Computed values

Compound; Case; Functional; Remark; Electron work function [eV]
WSTe; 2D slab, double layer, interlayer rotation 180°, S at the W top site; DFT-PBE; doubtful; 3.05
SnSTe; sheet; r²SCAN+rVV10; doubtful; 5.69
TaSSe; 2D slab, bilayer, parallel stacking, Se over S; DFT (LDA); doubtful; 5.97
GeSb2Se4; sheet, two layers, turned 180°, Se over a deeper Se; rev-vdW-DF2; doubtful; 5.78
HfSeTe; 2D slab, bilayer, parallel stacking, Te over Hf; PBE+D3(BJ); doubtful; 4.83
NbS2 (niobium disulfide); 2D slab; DFT (r2SCAN); -; 6.19
C (carbon); 2D slab; DFT-PBEsol; doubtful; 4.33
TaS2; sheet, two layers, turned 180°, S over Ta; DFT-PBE; -; 5.93
HfTe2 (hafnium ditelluride); 2D slab, bilayer, parallel stacking, Te over Te; PBE+D3(BJ); -; 4.72
YCl (yttrium monochloride); 2D slab, bilayer, parallel stacking, Cl over Y; PBE+D3(BJ); -; 4.77
SbNbC2; 2D slab, double layer, interlayer rotation 180°, Sb at the Nb top site; PBE+D3(BJ); doubtful; 4.55
VTe2 (vanadium ditelluride); 2D slab, double layer, interlayer rotation 180°, Te–Te eclipsed across the interface; DFT (LDA); -; 5.23
GeSSe; 2D slab, bilayer, parallel stacking, S over Se; PBEsol+D3; doubtful; 5.70
CrSe2; sheet, two layers, parallel, Se over a deeper Se; r²SCAN+rVV10; -; 6.06
MoSTe; 2D slab, double layer, interlayer rotation 180°, Te at the S top site; DFT (LDA); doubtful; 6.08
TiSe2; sheet, two layers, parallel, Se over Ti; PBE+D3(BJ); -; 5.31